{"compound": "triclinic MgCaO4", "space_group": "P-1, No. 2", "system": "P-1 configuration, 58% heteroatomic pairs", "method": "TM", "remark": "doubtful: it includes the strain energy of another functional's geometry", "energy of formation [eV per atom]": -1.91}
{"compound": "trigonal ordered Ti0.8Zr0.2S2", "space_group": "P-3m1, No. 164", "method": "optPBE-vdW", "energy of formation [eV per atom]": -1.51}
{"compound": "tetragonal Au3RhHf2", "space_group": "P4mm, No. 99", "method": "PET-MAD-S 1.6 (machine-learned potential)", "energy of formation [eV per atom]": -0.68}
{"compound": "orthorhombic ordered Zn0.5Cd0.5Se0.25Te0.75", "space_group": "Amm2, No. 38", "method": "PBEsol", "energy of formation [eV per atom]": -0.42}
{"compound": "rhombohedral thallium hexafluoroantimonate", "space_group": "R-3, No. 148", "method": "MS1", "energy of formation [eV per atom]": -2.23}
{"compound": "Ti2O3", "space_group": "Ia-3", "experiment": "Ti2O3 (β, R-3c): formation enthalpy = -1520.9 kJ/mol (298 K)", "method": "vdW-DF-C09", "energy of formation [eV per atom]": -3.16}
{"compound": "orthorhombic TaLa2N3O", "space_group": "Immm, No. 71", "method": "PBEsol", "energy of formation [eV per atom]": -1.86}
{"compound": "Gd4BiSbO4", "space_group": "P4/mmm", "method": "PBEsol", "energy of formation [eV per atom]": -2.74}
{"compound": "trigonal Pt4VS3Se7", "space_group": "P3m1, No. 156", "method": "LDA", "remark": "doubtful: it includes the strain energy of another functional's geometry", "energy of formation [eV per atom]": -0.46}
{"compound": "RuPd3", "space_group": "Pm-3m", "method": "PBEsol", "energy of formation [eV per atom]": 0.20}
{"compound": "orthorhombic ordered Fe5Al0.5Ga2.5", "space_group": "Immm, No. 71", "method": "r²SCAN", "remark": "doubtful: it relaxed to a cell whose proportions differ from the given one's by over 8%", "energy of formation [eV per atom]": -0.12}
{"compound": "cubic ReRb2Cl6", "space_group": "Fm-3m, No. 225", "method": "MACE-MPA-0 (machine-learned potential)", "energy of formation [eV per atom]": -1.44}
{"compound": "AgCu4NiAl2", "space_group": "Pm", "method": "PBEsol", "energy of formation [eV per atom]": -0.18}
{"compound": "tetragonal sodium lanthanum titanate", "space_group": "P4/mmm, No. 123", "method": "SevenNet-l3i5 (machine-learned potential)", "energy of formation [eV per atom]": -3.04}
{"compound": "monoclinic C3H3BrN2S3", "space_group": "P2_1/m, No. 11", "method": "r²SCAN+D3(BJ)", "energy of formation [eV per atom]": 0.11}
{"compound": "orthorhombic zinc titanium nitride", "space_group": "Pna2_1, No. 33", "method": "r²SCAN", "energy of formation [eV per atom]": -1.10}
{"compound": "AgAu3O4", "space_group": "P1", "method": "r²SCAN", "remark": "doubtful", "energy of formation [eV per atom]": -0.16}
{"compound": "Cu6Si2O7", "space_group": "C2/m", "method": "PBEsol", "energy of formation [eV per atom]": -1.20}
{"compound": "monoclinic BiInHg2Sr", "space_group": "C2/m, No. 12", "method": "PBEsol", "energy of formation [eV per atom]": -0.38}
{"compound": "orthorhombic MoHfSi", "space_group": "Pnma, No. 62", "method": "PBEsol", "energy of formation [eV per atom]": -0.75}
{"compound": "monoclinic ordered CuGa0.5Al0.5SSe", "space_group": "C2, No. 5", "method": "HSE06", "remark": "doubtful: it includes the strain energy of another functional's geometry", "energy of formation [eV per atom]": -0.78}
{"compound": "rhombohedral AlCo3Ti2", "space_group": "R-3m, No. 166", "method": "PBEsol", "energy of formation [eV per atom]": -0.43}
{"compound": "cubic CoRh7", "space_group": "Fm-3m, No. 225", "method": "HSE06", "remark": "not the ground state", "energy of formation [eV per atom]": -0.10}
{"compound": "Ba2IrCuCd4", "space_group": "Amm2", "method": "r²SCAN", "energy of formation [eV per atom]": -0.23}
{"compound": "monoclinic Pt3CoNb4Ge4", "space_group": "Pm, No. 6", "method": "MACE-MPA-0 (machine-learned potential)", "energy of formation [eV per atom]": -0.56}
{"compound": "orthorhombic V3C", "space_group": "Pnma, No. 62", "method": "PBEsol", "energy of formation [eV per atom]": -0.37}
{"compound": "monoclinic Cu2ZnSiTe3S", "space_group": "Pc, No. 7", "method": "PBEsol+D3(BJ)", "energy of formation [eV per atom]": -0.18}
{"compound": "tetragonal Al4Pd5Lu", "space_group": "P4/mmm, No. 123", "method": "HSE06", "energy of formation [eV per atom]": -1.03}
{"compound": "MgMoIr2", "space_group": "P4/mmm", "method": "HSE06", "energy of formation [eV per atom]": -0.38}
{"compound": "rhombohedral GaCaSbS", "space_group": "R3m, No. 160", "method": "PBEsol", "energy of formation [eV per atom]": -0.91}
{"compound": "rhombohedral Fe2CoIrSc4", "space_group": "R-3m, No. 166", "method": "PBEsol", "energy of formation [eV per atom]": -0.36}
{"compound": "trigonal SiGe8C7", "space_group": "P3m1, No. 156", "method": "MS1", "remark": "doubtful: it includes the strain energy of another functional's geometry", "energy of formation [eV per atom]": 0.60}